CuInP2S6-type monolayer of AgBiP2Se6 at the transition state of uniform reversal with its dipole opposite to the polar form's, the polar form is taken with its dipole pointing up, in an applied vertical field D/ε0, positive upward, atoms held fixed | r²SCAN+rVV10 (remark: not checked against measurements) | energy relative to its polar form at -2 V/nm -2.9 meV per 10-atom cell | energy relative to its polar form at -1 V/nm -0.88 meV per 10-atom cell | energy relative to its polar form at -0.4 V/nm 0.31 meV per 10-atom cell | energy relative to its polar form at 0 V/nm 1.11 meV per 10-atom cell | energy relative to its polar form at 0.4 V/nm 1.89 meV per 10-atom cell | energy relative to its polar form at 1 V/nm 3.06 meV per 10-atom cell